First-principles data

[BEEF-vdW] Ni₃O₅Sr₂ (space group Immm) (remark: doubtful: it includes the strain energy of another functional's geometry): ΔE_f = -1.5 eV per atom
[r²SCAN] MoPd₂ (space group Immm): ΔE_f = -0.1 eV per atom
[GAM] Ag₂CuSe₄Sn (space group I4̄) (remark: doubtful: it includes the strain energy of another functional's geometry): ΔE_f = -0.1 eV per atom
[HSE06] Br₅ClHfRb₂ (space group I4mm): ΔE_f = -1.9 eV per atom
[MS1] Al₂CV₆ (space group Immm) (remark: doubtful: it includes the strain energy of another functional's geometry): ΔE_f = -0.3 eV per atom
[optPBE-vdW] Cu₃Pt₄ (space group I4/mmm): ΔE_f = -0.1 eV per atom
[PET-OMat-S (machine-learned potential)] Cr₄Nb₅W (space group P4/mmm): ΔE_f = 0.1 eV per atom
[rev-vdW-DF2] ordered TiS₁.₅Se₀.₅ (space group P3m1): ΔE_f = -1.3 eV per atom
[PBEsol] In₄Mn₃PdY₂ (space group P4̄m2): ΔE_f = 0.0 eV per atom
[SCAN] HfPtS₈Sn₂ (space group P2/m) (remark: doubtful: it includes the strain energy of another functional's geometry): ΔE_f = -0.8 eV per atom
[WC] Cr₂Re₃ (space group P4/mmm) (remark: doubtful: it includes the strain energy of another functional's geometry): ΔE_f = 0.1 eV per atom
[TM] As₄Ta₃W (space group Cc) (remark: doubtful: it includes the strain energy of another functional's geometry): ΔE_f = -0.4 eV per atom
[r²SCAN] O₃SrTe (space group P2₁/c): ΔE_f = -2.2 eV per atom
[PET-OMat-S (machine-learned potential)] Pt₂Se₃ (space group R3̄m) (remark: doubtful: it includes the strain energy of another functional's geometry): ΔE_f = -0.4 eV per atom
[MACE-MPA-0 (machine-learned potential)] CoPd2Zn (space group P4mm): ΔE_f = -0.1 eV per atom
[MACE-MPA-0 (machine-learned potential)] Al₃Pt₂Ru₄Ti₃ (space group P3̄m1): ΔE_f = -0.9 eV per atom
[r²SCAN] Au4AgSb (space group Cmmm): ΔE_f = 0.1 eV per atom
[RPA@r2SCAN] ZnIrF6 (space group R-3): ΔE_f = -1.8 eV per atom
[r2SCAN+rVV10] Ag₇Pt (space group C2/m): ΔE_f = 0.0 eV per atom
[PBEsol] Mn5Ge2 (space group C2/c) (remark: doubtful): ΔE_f = -0.1 eV per atom
[PBEsol] BiHf₄In (space group Cmmm): ΔE_f = -0.2 eV per atom
[MACE-MPA-0 (machine-learned potential)] CaGeIn₂O₆ (space group R3), R3 order with 60% unlike pairs: ΔE_f = -2.0 eV per atom
[r2SCAN+D3(BJ)] AgAuS (space group Ima2): ΔE_f = -0.1 eV per atom
[r²SCAN] Cl₃K (space group R3̄m): ΔE_f = -1.1 eV per atom
[r²SCAN] Ca₃MgO₁₂ (space group C2): ΔE_f = -1.5 eV per atom
[r²SCAN] CaAuZn2Ga (space group I4mm): ΔE_f = -0.5 eV per atom
[r²SCAN] In6AlAs5Sb2 (space group R3m): ΔE_f = -0.3 eV per atom
[PET-MAD-S 1.6 (machine-learned potential)] AgAlZr (space group Imma): ΔE_f = -0.3 eV per atom
[r²SCAN] Cu₄P₃Se₄ (space group P1̄): ΔE_f = -0.2 eV per atom
[r2SCAN+rVV10] HfNTi₂ (space group Cmmm) (remark: doubtful: it includes the strain energy of another functional's geometry): ΔE_f = -1.2 eV per atom
[SCAN] B₄Mo (space group Immm) (remark: doubtful: it includes the strain energy of another functional's geometry): ΔE_f = -0.1 eV per atom
[PET-MAD-S 1.6 (machine-learned potential)] CdGeLi₂Se₃Te (space group Cm): ΔE_f = -0.8 eV per atom